According to HSE, the neutral Sn_i defect in ordered Pb2SnS1.5Te1.5 (space group P3m1) (48-atom cell) has a theoretical gap between filled and empty levels of 0.000 eV.